DFT results

DFT-LDA run on NbTaP2 (No. 7), ordered Pc structure with 75% unlike-atom pairs (remark: doubtful: it includes the strain energy of another functional's geometry) finished: total energy minus that of the Pc configuration in which 38% of pairs are unlike = -0.123 meV/atom